Simulation summary

We ran HSE06 ΔSCF on a Ge atom (bonded to 3 Si at 2.40 to 2.54 Å; 2.1 Å from the defect's centre; 2.1 Å into the Si0.5Ge0.5 from the interface) at a Si vacancy (charge 0; 0.7 Å into the Si0.5Ge0.5 from the interface) in a stack of pseudomorphic Si$_{0.5}$Ge$_{0.5}$/Si(001) (remark: atoms' shifts narrowly missed their lab check; one small model of the interface) and found that its Ge 2p core-level shift relative to the same atom in the defect-free structure is -0.12 eV. When a Ge atom (bonded to 3 Ge at 2.53 to 2.64 Å; 0.0 Å from the defect's centre; 0.5 Å into the Ge from the interface) at a Ge dangling bond (backed by three Ge) (charge -1; 0.5 Å into the Ge from the interface) in a stack of nitrided GeO2 on Ge(001) is calculated with PBEsol ΔSCF on HSE06 geometries (remark: atoms' shifts narrowly missed their lab check; one small model of the interface), the Ge 2p core-level shift relative to the same atom in the defect-free structure is -0.77 eV, the initial-state component of the Ge 2p CLS vs. the same atom in the defect-free cell is -0.69 eV and the screening part of the defect-induced Ge 2p core-level shift (same atom, with vs. without the defect) is -0.08 eV.